Simulation summary

Compound & Symmetry & Functional & Remark & Result \\
\hline
copper pyrovanadate & No. 12 & r2SCAN+U & - & formation energy per atom -1.8 eV/atom \\
C$_9$H$_6$AuClN$_3$PS$_3$ & No. 2 & r2SCAN+rVV10 & - & electron effective mass for density of states calculations 7.3 m_e; effective density of states for electrons at T = 300 K 5e+20 cm⁻³; ΔE to next CB 0.00 eV; effective hole mass 21 m_e; m$_h$* (DOS) 13 m_e; valence band effective density of states N$_v$ at 300 K 1.2e+21 cm⁻³ \\
LaGdH2I4 & P-6m2 & r2SCAN+rVV10 shifted to the HSE06 gap & - & direct absorption onset at α = 1 μm⁻¹ 3.81 eV; computed optical absorption onset relative to E$_g$ 0.12 eV; direct absorption onset at α = 10 μm⁻¹ 4.57 eV; direct absorption coefficient at 589 nm 0.00 per μm; maximum theoretical PV efficiency for a 0.5-micrometer-thick absorber (direct absorption only) 0.3 % \\
BaSr$_3$Mg$_2$ & No. 123 & r²SCAN & - & Mg NQCC (absolute value) 1.06 MHz; highest-frequency Mg NQR line 0.319 MHz \\
Zr$_4$PtSi & No. 124 & r²SCAN & - & V$_{zz}$ at the Zr nucleus 6.02 ×10²¹ V/m²; η of the EFG at Zr 0.55; Zr NQCC (absolute value) 25.6 MHz; highest-frequency Zr NQR line 7.29 MHz; V$_{zz}$ at the Si nucleus 4.70 ×10²¹ V/m²; η of the EFG at Si 0.00 \\
Pd$_2$AgAu & No. 139 & r²SCAN & - & spectral extent of optical hyperbolicity 0.00 eV; mean ε2 over 800–2500 nm (interband only, no Drude term) 28 \\
CeMgPt & No. 189 & r²SCAN & - & real part of the relative permittivity at 633 nm -6.0; ε$_2$ at 633 nm 17 \\
CrMn$_2$InN & No. 123 & r²SCAN & - & unscreened free-carrier plasma energy ħω_p 2.27 eV; lowest plasmon energy 14.29 eV; −ε$_1$/ε$_2$ at 633 nm 0.05; solar absorptance at zero transmittance 48 %; luminous transmittance T$_{lum}$ for a 10 nm thin film 28 %; spectral extent of optical hyperbolicity 0.00 eV \\
CsK2F3 & P-3m1 & r²SCAN & - & mean Bader charge on cesium atoms 0.88 e; mean Bader charge on potassium atoms 0.88 e; mean Bader charge on fluorine atoms -0.88 e \\
Cs$_2$NaAcCl$_6$ & No. 14 & r2SCAN+rVV10 & - & E_above_hull 41 meV atom⁻¹; cohesive energy per atom 3.97 eV/atom; mass density 3.60 g/cc; formation energy E$_f$ calculated with spin–orbit coupling (SOC) -2.530 eV/atom \\
Pd$_3$AuAs$_8$ & No. 148 & r²SCAN & - & orbital-resolved DOS at E$_F$ for Pd 4d (eV⁻¹ per Pd atom) 0.26; orbital-resolved DOS at E$_F$ for Au 5d (eV⁻¹ per Au atom) 0.20; orbital-resolved DOS at E$_F$ for As 4s (eV⁻¹ per As atom) 0.068; orbital-resolved DOS at E$_F$ for As 4p (eV⁻¹ per As atom) 0.27 \\
Tl3Sc2US6 & C2/m & r²SCAN & - & V$_{zz}$ at the Sc nucleus 0.42 ×10²¹ V/m²; η of the EFG at Sc 0.45; Sc NQCC (absolute value) 2.24 MHz; highest-frequency Sc NQR line 0.469 MHz \\
V$_4$Al$_3$ & No. 139 & r²SCAN & metallic, and in good metals electrons carry most of the heat & electronic thermal conductivity from the Wiedemann–Franz law at 300 K 37 W/m·K; bulk modulus divided by modulus of rigidity 1.57; longitudinal elastic wave velocity (v$_l$) 7.70 km s⁻¹; shear wave velocity 4.52 km s⁻¹; average sound velocity 5.01 km s⁻¹; Debye temperature θ$_D$ 616 K; κ$_{ph}$,min 1.6 W/m·K \\
CsTaN$_2$ & No. 122 & r²SCAN & - & formation energy per atom -1.1 eV/atom \\
C$_8$H$_{10}$K$_2$O$_{10}$ & No. 14 & r2SCAN+rVV10 & - & electron band mass 10.00 m_e \\
YAgW$_2$O$_8$ & No. 2 & r²SCAN & - & K 77.5 GPa \\